r2SCAN meta-GGA predicts that a neutral lanthanum self-interstitial in La$_{2}$Pt$_{3}$AuSi$_{4}$ (P-4m2) (vs. pure elements, 30 atoms/cell) has a formation energy of 4.78 eV.
vdW-DF2 gives neutral antisite aluminum on the yttrium sublattice in YScAl$_{2}$N$_{4}$ (P2/m) (vs. pure elements, 32 atoms/cell) (remark: doubtful: it includes the strain energy of another functional's geometry) a formation energy of -0.11 eV.
r2SCAN+SOC gives a neutral vacancy on the nitrogen sublattice (next to 3 Mo and 3 Nb) in Nb$_{3}$MoN$_{4}$ (P-6m2) (vs. pure elements, 32 atoms/cell) a formation energy of 1.26 eV.
DFT (PBEsol) gives a neutral Ge vacancy (9-fold site) in BaPd6Ge4 (P-6m2) (33-atom cell, from the pure elements) a formation energy of 2.17 eV.
rev-vdW-DF2 predicts that a neutral O interstitial in HfRh6Ga (P4/mmm) (32-atom cell, from the pure elements) (remark: doubtful: it includes the strain energy of another functional's geometry) has a formation energy of -1.16 eV.
DFT (PBEsol) gives a neutral vacancy on the silver sublattice (site 4 of 7) in Ag$_{14}$GaSn (Amm2) (vs. pure elements, 32 atoms/cell) a formation energy of 0.95 eV.
DFT (PBEsol) gives a neutral O vacancy (next to 1 Se) in CaH4SeO6 (C2/c) (24-atom cell, from the pure elements) a formation energy of 1.08 eV.
r2SCAN meta-GGA predicts that neutral antisite hafnium on the sodium sublattice (site 1 of 2) in Na$_{2}$GeHfSe$_{4}$ (P2/m) (vs. pure elements, 32 atoms/cell) has a formation energy of 1.80 eV.
HSE06 hybrid DFT predicts that a neutral vacancy on the tantalum sublattice in Hf$_{3}$TaRu$_{2}$ (P4/mmm) (vs. pure elements, 24 atoms/cell) (remark: doubtful: it includes the strain energy of another functional's geometry) has a formation energy of 2.07 eV.
optPBE-vdW gives a neutral carbon interstitial in Ca$_{2}$PtPd$_{3}$Al$_{4}$ (P-4m2) (vs. pure elements, 30 atoms/cell) (remark: doubtful: it includes the strain energy of another functional's geometry) a formation energy of 2.03 eV.
HSE06 hybrid DFT predicts that a neutral Tl vacancy (4-fold site) in Tl2SnO3 (Pnma) (48-atom cell, from the pure elements) (remark: doubtful: it includes the strain energy of another functional's geometry) has a formation energy of 1.46 eV.
PET-OMat-S (machine-learned potential) predicts that a neutral vacancy on the rubidium sublattice in RbNa$_{5}$As$_{2}$ (Immm) (vs. pure elements, 32 atoms/cell) has a formation energy of 1.52 eV.
r2SCAN+SOC predicts that a neutral F interstitial in PbCd2Se3 (C2/c) (36-atom cell, from the pure elements) (remark: doubtful: it includes the strain energy of another functional's geometry) has a formation energy of -1.94 eV.
r2SCAN+SOC gives a neutral vacancy on the tantalum sublattice in Ta$_{2}$Mo$_{2}$C$_{3}$ (P-1) (vs. pure elements, 28 atoms/cell) (remark: doubtful: it includes the strain energy of another functional's geometry) a formation energy of 3.40 eV.
DFT (PBEsol) gives a neutral oxygen interstitial in TaRh (P4/nmm) (supercell size: 32 atoms, chemical potential limit: Rh-rich) a formation energy of -2.40 eV.
PET-OMat-S (machine-learned potential) predicts that a neutral vacancy on the selenium sublattice (site 2 of 3) in Cd$_{4}$HgS$_{2}$Se$_{3}$ (P1) (vs. pure elements, 30 atoms/cell) has a formation energy of 1.87 eV.